Calculated properties

According to PBE, yttrium orthotantalate (space group P-4m2) has a lowest zone-center optical phonon frequency (negative if imaginary) of -175.5 cm⁻¹, a mean high-frequency relative permittivity of 5.815, a zero-frequency electronic refractive index (directional average) of 2.412 and a birefringence Δn (ne − no) of -0.281.
At the PBE level, an atomically thin sheet of ordered GaTe0.5Se0.25S0.25 (uniaxial strain of -1% parallel to the shortest primitive vector) (remark: doubtful) shows a valence band maximum below the vacuum level of 5.43 eV.
At the PBE level, Ca2TiSnO6 (space group P4/mmm) (pressurized to 12 GPa) shows a directional harmonic mean hole mass ⟨1/mh*⟩⁻¹ of 1.079 m0.
At the EAM (force field) level, CoAgCu (space group Imm2) (at 9 GPa) shows an atomic volume of 12.9 Å^3/atom.